Formula	Space group	Functional	Result
PbRa₃O₄	C2/m	r2SCAN meta-GGA	cell volume per atom 22.7 Å³ per atom
Fe₉LaGe₄	I4/mcm	r2SCAN meta-GGA	mean Bader basin volume V_Bader of La 21.6 Å³; mean Bader basin volume V_Bader of Fe 12.5 Å³; mean Bader basin volume V_Bader of Ge 17.4 Å³
C₉H₁₀CuN₆O	P1̄	HSE06 hybrid DFT	size of the largest magnetic moment inside any copper atomic sphere 0.69 μ_B
Al₃Ir₂NiTiZr₂	Amm2	r2SCAN meta-GGA	reflectivity at 450 nm 51 %; reflectivity at 550 nm 54 %; reflectivity at 633 nm 54 %; reflectivity at 650 nm 55 %